{"compound": "YGa3N4", "space_group": "Pmm2", "method": "GFN1-xTB (tight binding)", "lowest optical-branch frequency at the BZ center (negative for an imaginary mode) [cm-1]": 47.77}
{"compound": "Al1 K3 P2", "space_group": "#72", "system": "biaxially strained by +2.4% in the (001) plane, cell otherwise fixed", "method": "HSE06", "theoretical minimum direct band gap [eV]": 1.393}
{"compound": "Al5 Cu1", "space_group": "#12", "method": "MACE-MPA-0 (machine-learned potential)", "remark": "without LO-TO splitting", "highest-frequency Γ mode without LO–TO splitting [cm-1]": 297}
{"compound": "H4 Sn1", "space_group": "#15", "system": "under 3 GPa pressure", "method": "HSE06+D3", "theoretical minimum direct band gap [eV]": 5.513}